Simulation summary

According to the study of doping limits (r²SCAN, against HSE06's band edges), alpha-Mg2C3 has a n-type doping limit below the conduction-band bottom of -0.35 eV, a p-type doping limit above the valence-band top of 0.44 eV and a higher doping limit of 0.44 eV.
At the the study of a defect (r²SCAN+rVV10, against HSE06's band edges) level, a Ti-on-Mg substitution in tetragonal MgIn2SnAs4 in I-42m shows a defect's formation energy in mid-gap, under the growth that favours it of 1.31 eV.